Compound, System, Theory, Remark, Result
amorphous Ga-Zn oxide (Ga:Zn = 1:1), "Ga atom (bonded to 4 O and 1 H; to 5 O without the defect; 2.06 Å from the defect) at an O vacancy holding one H (charge +1; as H on metal; the missing O was bonded to 1 Ga and 3 Zn; nearest metals Zn at 1.7 Å, Zn at 2.0 Å, Ga at 2.1 Å, Zn at 2.9 Å and Ga at 3.4 Å)", r2SCAN, such values missed their lab check; a learned potential made the glass, ⁷¹Ga quadrupolar coupling constant C_Q 28.3 MHz; electric field gradient asymmetry parameter 0.04
amorphous Ga2O3, "Ga atom (bonded to 5 O; to 6 O without the defect; 2.18 Å from the defect) at an O vacancy (charge 0; the missing O was bonded to 4 Ga; nearest metals Ga at 1.2 Å, Ga at 1.7 Å, Ga at 2.2 Å, Ga at 2.5 Å and Ga at 3.5 Å)", r2SCAN, such values missed their lab check; a learned potential made the glass, ⁷¹Ga quadrupolar coupling constant C_Q -17.0 MHz; electric field gradient asymmetry parameter 0.73
amorphous In-Ga oxide (In:Ga = 1:5), "Ga atom (bonded to 4 O; 3.95 Å from the defect) at an O vacancy holding two H (charge 0; as two H on metals; the missing O was bonded to 3 Ga; nearest metals Ga at 2.0 Å, Ga at 2.1 Å, Ga at 2.5 Å, Ga at 3.4 Å and In at 3.5 Å)", LAK on r2SCAN geometries, such values missed their lab check; a learned potential made the glass, ⁷¹Ga quadrupolar coupling constant C_Q -15.6 MHz
amorphous In-Ga-Zn oxide (In:Ga:Zn = 1:4:1), "Ga atom (bonded to 5 O at 1.82 to 2.09 Å), defect-free, quenched sample 4", HSE06 on r2SCAN geometries, such values missed their lab check; a learned potential made the glass, ⁷¹Ga quadrupolar coupling constant C_Q 20.2 MHz
amorphous Ga-Zn oxide (Ga:Zn = 5:1), "Ga atom (bonded to 5 O; 2.58 Å from the defect) at interstitial H (charge -1; as a hydroxyl; nearest metals Ga at 2.4 Å, Zn at 2.5 Å, Zn at 2.5 Å, Ga at 2.6 Å and Ga at 2.7 Å)", HSE06 on r2SCAN geometries, such values missed their lab check; a learned potential made the glass; metals trap two of the electrons; includes a lasting rearrangement of the glass, ⁷¹Ga quadrupolar coupling constant C_Q -11.6 MHz
amorphous Ga-Zn oxide (Ga:Zn = 2:1), "Ga atom (neighbours O at 1.89, 1.91, 1.92, 1.99 and 2.10 Å; nearest metal Zn at 2.73 Å; 3.94 Å from the defect) at an O vacancy (charge +2; the missing O was bonded to 2 Ga and 1 Zn; nearest metals Ga at 1.9 Å, Ga at 2.0 Å, Zn at 2.0 Å, Zn at 3.2 Å and Ga at 3.3 Å)", HSE06 on r2SCAN geometries, such values missed their lab check; a learned potential made the glass; includes a lasting rearrangement of the glass, ⁷¹Ga quadrupolar coupling constant C_Q 25.5 MHz; electric field gradient asymmetry parameter 0.52
"indium gallium oxide (amorphous, 1 In per 2 Ga)", "Ga atom (bonded to 4 O; 2.43 Å from the defect) at an O vacancy holding two H (charge +2; as one H on metal and a hydroxyl; the missing O was bonded to 3 Ga; nearest metals Ga at 2.0 Å, Ga at 2.1 Å, Ga at 2.3 Å, Ga at 2.8 Å and Ga at 3.1 Å)", r2SCAN, such values missed their lab check; a learned potential made the glass, ⁷¹Ga quadrupolar coupling constant C_Q -22.4 MHz; electric field gradient asymmetry parameter 0.57
amorphous In-Ga-Zn oxide (In:Ga:Zn = 2:3:1), "Ga atom (bonded to 4 O at 1.81 to 1.95 Å), defect-free, quenched sample 7", r2SCAN, such values missed their lab check; a learned potential made the glass, ⁷¹Ga quadrupolar coupling constant C_Q -26.3 MHz; electric field gradient asymmetry parameter 0.57
"amorphous mixed oxide of indium, gallium and zinc in the atomic proportions 1:2:1", "Ga atom (bonded to 4 O at 1.83 to 1.85 Å), defect-free, quenched sample 5", r2SCAN, "such values missed their lab check; a learned potential made the glass; the sign means little, as η is near 1", ⁷¹Ga quadrupolar coupling constant C_Q 11.9 MHz; electric field gradient asymmetry parameter 0.91
amorphous InGaZnO4 (cooled at 3 K/ps), "Ga atom (bonded to 5 O; 3.73 Å from the defect) at interstitial H (charge +1; as a hydroxyl; nearest metals In at 2.6 Å, In at 2.6 Å, In at 2.6 Å, Zn at 2.7 Å and Zn at 3.0 Å)", HSE06 on r2SCAN geometries, such values missed their lab check; a learned potential made the glass, ⁷¹Ga quadrupolar coupling constant C_Q -6.6 MHz
"indium gallium oxide (amorphous, 2 In per 1 Ga)", "Ga atom (bonded to 4 O; 3.67 Å from the defect) at interstitial H (charge -1; as H on metal; nearest metals In at 1.7 Å, In at 2.7 Å, In at 2.9 Å, In at 3.3 Å and In at 3.4 Å)", r2SCAN, such values missed their lab check; a learned potential made the glass; usually not the lowest form at this charge; includes a lasting rearrangement of the glass, ⁷¹Ga quadrupolar coupling constant C_Q 15.6 MHz; electric field gradient asymmetry parameter 0.37